First-principles data

polar orthorhombic (Pca21) ZrO2 with Y on 3.12% of the cation sites, Ga on 3.12% of the cation sites and compensating vacancies on 1.56% of the O sites, stress-free, one quasi-random Zr30YGaO63 cell
functional: r²SCAN+rVV10
unit-cell volume per cation site: 33.97 Å3
mean anion polar displacement (fluorite reference): 0.259 Å

Pca2₁ ZrO₂ with 3.12% Ga on cation sites and 1.56% F on anion sites, all stresses relaxed to zero, one SQS model Zr₃₁GaO₆₃F, homogeneous (not domain-wall) switching with polar and spacer layers swapped
functional: r²SCAN+rVV10
remark: the band's highest image may be no saddle; another path to the same state is lower
V‡ per cation site: 36.32 Å3
calculated band gap Eg (at the transition state): 4.92 eV

Al:HfO₂ in the antipolar Pbca phase, 12.5 cation% Al, with compensating V_O on 3.12% of O sites, 0 GPa, Hf₂₈Al₄O₆₂ quasirandom supercell, single configuration
functional: r²SCAN+rVV10
unit-cell volume per cation site: 32.11 Å3

Pca2₁ Hf₀.₅Zr₀.₅O₂ with 3.12% Zn on cation sites, compensated by vacancies on 1.56% of O sites, (111) thin film under -2% biaxial strain, one quasirandom Zr₁₆Hf₁₅ZnO₆₃ supercell
functional: r²SCAN+rVV10
unit-cell volume per cation site: 32.81 Å3
mean anion polar displacement (fluorite reference): 0.284 Å
in-plane film stress, averaged over the two in-plane directions (tensile > 0): -7.7 GPa

zinc-blende AlN co-doped with 2.08% Be on the cation sublattice and 2.08% O on the anion sublattice, 0 GPa, Al₄₇BeN₄₇O quasirandom supercell, single configuration
functional: r²SCAN+rVV10
unit-cell volume per cation site: 20.70 Å3

polar orthorhombic (Pca21) ZrO2 with Sr on 3.12% of the cation sites and compensating vacancies on 1.56% of the O sites, (001) film at -1% biaxial strain, one quasi-random Zr31SrO63 cell
functional: r²SCAN+rVV10
unit-cell volume per cation site: 33.70 Å3
mean anion polar displacement (fluorite reference): 0.291 Å
in-plane film stress, averaged over the two in-plane directions (tensile > 0): -4.5 GPa

Ge-doped polar orthorhombic ZrO₂ (Pca2₁) with Ge on 6.25% of cation sites, uniform cation-plane-crossing switching path through Pbcm (oxygen crosses), (001) film, ε_biax = 0%, one quasirandom Zr₃₀Ge₂O₆₄ cell
functional: r²SCAN+rVV10
V‡ per cation site: 32.93 Å3
calculated band gap Eg (at the transition state): 3.99 eV

Y-doped rocksalt Al₀.₇₅Sc₀.₂₅N with 2.08% of the cation sites substituted, 0 GPa, Al₃₅Sc₁₂YN₄₈ quasirandom supercell, single configuration
functional: r²SCAN+rVV10
unit-cell volume per cation site: 18.43 Å3

Ga-doped wurtzite Al₀.₇₅Sc₀.₂₅N with Ga on 16.7% of cation sites, ε = -3% (biaxial), (0001) film, Al₂₈Sc₁₂Ga₈N₄₈ SQS supercell, collective wurtzite-to-wurtzite inversion via the layered-hexagonal geometry
functional: r²SCAN+rVV10
V‡ per cation site: 20.52 Å3
c/a at the transition state: 1.544
calculated band gap Eg (at the transition state): 2.66 eV

monoclinic ZrO₂ (P21/c) missing 3.12% of its O atoms, with the resulting vacancies uncompensated, sharing the in-plane lattice of the polar phase's (001) film at +2% biaxial strain, in the orientation where its own energy is lowest, Zr₃₂O₆₂ computational cell
functional: r²SCAN+rVV10
unit-cell volume per cation site: 35.23 Å3
in-plane film stress, averaged over the two in-plane directions (tensile > 0): 0.4 GPa

ZrO₂ in the polar orthorhombic Pca2_1 structure with Sc replacing 6.25% of the cations and O vacancies on 1.56% (compensating) and 1.56% (uncompensated) of the O sites, stress-free, one Zr₃₀Sc₂O₆₂ SQS, homogeneous ferroelectric reversal, oxygen shifting across the cation planes via the Pbcm phase
functional: r²SCAN+rVV10
V‡ per cation site: 32.94 Å3
calculated band gap Eg (at the transition state): 1.28 eV

wurtzite GaN alloyed with Be at 8.33% of the metal sites and O at 8.33% of the non-metal sites, zero external stress, single Ga₄₄Be₄N₄₄O₄ SQS cell, lowest-lying free (unconstrained) switching path found, 48-f.u. cell
functional: r²SCAN+rVV10
V‡ per cation site: 22.53 Å3
c/a at the transition state: 1.646
calculated band gap Eg (at the transition state): 2.29 eV

Mg-doped wurtzite ZnO with Mg on 50% of cation sites, (0001) thin film under -2% biaxial strain, one quasirandom Zn₂₄Mg₂₄O₄₈ supercell
functional: r²SCAN+rVV10
unit-cell volume per cation site: 22.99 Å3
c/a: 1.648
mean wurtzite u value: 0.3748
in-plane film stress, averaged over the two in-plane directions (tensile > 0): -4.4 GPa

tetragonal (P42/nmc) phase of HfO₂ doped with Sr on 6.25% of cation sites, with 3.12% of the O sites vacant for charge compensation, in-plane lattice fixed to the polar phase's (001) plane at 0% biaxial strain, most stable orientation of this phase, one Hf₃₀Sr₂O₆₂ special quasirandom structure
functional: r²SCAN+rVV10
remark: the tetragonal cell is distorted, and is tetragonal only on average
unit-cell volume per cation site: 33.63 Å3
in-plane film stress, averaged over the two in-plane directions (tensile > 0): 0.3 GPa

P42/nmc-phase Hf₀.₇₅Zr₀.₂₅O₂ with 4.69% O-site vacancies left uncompensated, 0 GPa, Hf₂₄Zr₈O₆₁ quasirandom supercell, single configuration
functional: r²SCAN+rVV10
unit-cell volume per cation site: 32.90 Å3

non-polar orthorhombic (Pbcn) HfO2 with La on 6.25% of the cation sites and Mo on 3.12% of the cation sites, stress-free, one quasi-random Hf29La2MoO64 cell
functional: r²SCAN+rVV10
unit-cell volume per cation site: 36.41 Å3

wurtzite-type AlN with magnesium substituted on 8.33% and titanium on 8.33% of the cation sites, (0001) thin film under 0% biaxial strain, one quasirandom Al₄₀Mg₄Ti₄N₄₈ supercell
functional: r²SCAN+rVV10
unit-cell volume per cation site: 21.35 Å3
c/a: 1.582
mean wurtzite u value: 0.3849
in-plane film stress, averaged over the two in-plane directions (tensile > 0): 0.0 GPa

Co:HfO₂ in the antipolar Pbca phase, 9.38 cation% Co, with compensating V_O on 4.69% of O sites, 0 GPa, Hf₂₉Co₃O₆₁ quasirandom supercell, single configuration
functional: r²SCAN+rVV10
unit-cell volume per cation site: 32.74 Å3
net spin magnetization per simulation cell (FM initial moments): 9 Bohr magnetons

noncentrosymmetric orthorhombic Pca2₁ polymorph of Hf₀.₅Zr₀.₅O₂, +1% biaxially strained (111) film, disorder represented by a single Hf₁₆Zr₁₆O₆₄ SQS, concerted polarization flip along the tetragonal pathway
functional: r²SCAN+rVV10
V‡ per cation site: 33.76 Å3
calculated band gap Eg (at the transition state): 4.84 eV

Pca2₁ Hf₀.₅Zr₀.₅O₂ with 6.25% Sc on cation sites, compensated by vacancies on 1.56% of O sites, uniform cation-plane-crossing switching path through Pbcm (oxygen crosses), (001) film, ε_biax = -1%, one quasirandom Hf₁₅Zr₁₅Sc₂O₆₃ cell
functional: r²SCAN+rVV10
V‡ per cation site: 32.62 Å3
calculated band gap Eg (at the transition state): 3.77 eV

Pca2₁ Hf₀.₅Zr₀.₅O₂ with 3.12% Ca on cation sites, compensated by vacancies on 1.56% of O sites, (001) thin film under -2% biaxial strain, one quasirandom Zr₁₆Hf₁₅CaO₆₃ supercell
functional: r²SCAN+rVV10
unit-cell volume per cation site: 32.79 Å3
mean anion polar displacement (fluorite reference): 0.288 Å
in-plane film stress, averaged over the two in-plane directions (tensile > 0): -9.7 GPa

Pca2₁ Hf₀.₅Zr₀.₅O₂ with 12.5% In on cation sites, compensated by vacancies on 3.12% of O sites, zero external stress, single Hf₁₄Zr₁₄In₄O₆₂ SQS cell, concerted ferroelectric switching via tetragonal geometry
functional: r²SCAN+rVV10
remark: the tetragonal structure is distorted
V‡ per cation site: 33.70 Å3
calculated band gap Eg (at the transition state): 3.88 eV

tetragonal (P42/nmc) phase of ZrO₂ doped with Mg on 6.25% of cation sites, with 3.12% of the O sites vacant for charge compensation, in-plane lattice fixed to the polar phase's (001) plane at -2% biaxial strain, most stable orientation of this phase, one Zr₃₀Mg₂O₆₂ special quasirandom structure
functional: r²SCAN+rVV10
unit-cell volume per cation site: 33.02 Å3
in-plane film stress, averaged over the two in-plane directions (tensile > 0): -3.0 GPa

La-doped layered hexagonal Al₀.₈₃Sc₀.₁₇N (16.7% of cation sites, layers held flat), 0 GPa, Al₃₂Sc₈La₈N₄₈ quasirandom supercell, single configuration
functional: r²SCAN+rVV10
unit-cell volume per cation site: 24.32 Å3
c/a: 1.289